{"compound": "Hf3NbCN2", "space_group": "I4mm, tetragonal", "method": "SG4", "formation energy [eV/atom]": -1.3}
{"compound": "Cu2Al2SSe3", "space_group": "C2, monoclinic", "method": "PBEsol", "formation energy [eV/atom]": -0.7}